{"compound": "gas-phase reaction Ir(MeCp)(chd) → Ir(chd) + MeCp", "system": "chd: 1,3-cyclohexadiene", "method": "a collision-limit estimate on CCSD(T)//PBE0-D3(BJ) with Lindemann falloff", "remark": "not checked against measurements", "log10 of the upper-bound rate coefficient in s⁻¹ (300 °C, 100 Pa N2 buffer gas)": -26.6}
{"compound": "gas-phase reaction cyclo[C(CH2CH3)CH2CH2CH2CH] → cyclo[C(CH2)CH2CH2CH2CH] + CH3", "method": "a collision-limit estimate on CCSD(T)//PBE0-D3(BJ) with Lindemann falloff", "remark": "not checked against measurements", "log10 of the upper-bound rate coefficient in s⁻¹ (300 °C, 100 Pa N2 buffer gas)": -9.6}